Calculated properties

Fe₃PbSi₂ (P-6m2) / hybrid DFT (HSE06) / min. optical phonon freq. at Γ (imag. as negative): 103.2 cm⁻¹